r²SCAN-D4//ωB97X-D3(BJ) predicts that the gas-phase dissociative electron attachment e⁻ + Hf(NMe2)(OH) → Hf(NMe2) + OH⁻ (remark: not checked against measurements) has a thermodynamic energy threshold E_thr at 0 K of 3.80 eV. ωB97M-V//ωB97X-D3(BJ) predicts that the gas-phase ion-pair formation e⁻ + TiCp(NH2)2 → Ti(NH2)2⁺ + Cp⁻ + e⁻ (remark: not checked against measurements) has a thermodynamic energy threshold E_thr at 0 K of 8.76 eV. ωB97M-V//ωB97X-D3(BJ) gives the Br⁻ + Fe(CO)3⁺ ion-pair channel of gas-phase FeBr(CO)3 under electron impact (remark: not checked against measurements; far from the other functionals; a ground state's spin is unsure) a thermodynamic energy threshold E_thr at 0 K of 6.46 eV. PBE0-D3(BJ)//ωB97X-D3(BJ) predicts that the gas-phase ion-pair formation e⁻ + TaF5(PMe3) → TaF5⁻ + PMe3⁺ + e⁻ (remark: not checked against measurements) has a thermodynamic energy threshold E_thr at 0 K of 7.76 eV.